{"formula": "HfNbRe₂", "sg": "C2/m, monoclinic", "case": "on the lattice of TaNbRe2", "xc": "DFT (PBEsol)", "density of states within about 0.2 eV of the Fermi level [states/eV per atom]": 0.520, "mean Fermi velocity [10⁵ m/s]": 6.157}
{"formula": "Ba₃ZrHf₂O₉", "sg": "P4/mmm, tetragonal", "xc": "r2SCAN meta-GGA", "formation energy [eV/atom]": -3.64}